Simulation summary

HSE06 hybrid DFT gives tetragonal GaMgYZn2 [I-4m2, #119] a mean density of states in a window of roughly ±0.2 eV centred on EF of 0.408 states/eV per atom. optB88-vdW predicts that tetragonal Hf2RhZr [P4/mmm, #123] (uniaxial strain ε = -1.6% along [110]) has a V/N of 19.7 A^3/atom.